DFT results

stibnite Sb2S3 in Pnma, Ga on Sb's site, on the 4c site with 5 S neighbours at a mean 2.70 Å / DD-RSH-CAM / r_min(Ga–S), charge state q = 0: 2.27 Å / off-centre displacement of the Ga atom at charge 0: 0.65 Å / r_min(Ga–S), charge state q = -2: 2.69 Å / off-centre displacement of the Ga atom at charge -2: 0.32 Å
rock-salt lead(II) sulfide, Ga at the Pb position / DD-RSH-CAM / r_min(Ga–S), charge state q = +1: 2.31 Å / off-centre displacement of the Ga atom at charge +1: 0.67 Å